DFT results

compound, space group, theory, C44 [GPa], Hill-averaged Poisson ratio, aggregate compressional wave velocity V_P [km s⁻¹], S-wave velocity of the polycrystalline material [km s⁻¹], elastic Debye temperature θ_D [K]
SnCa₃, P6₃/m, PET-OMat-S (machine-learned potential), 21.31, 0.219, 3.695, 2.216, 229.5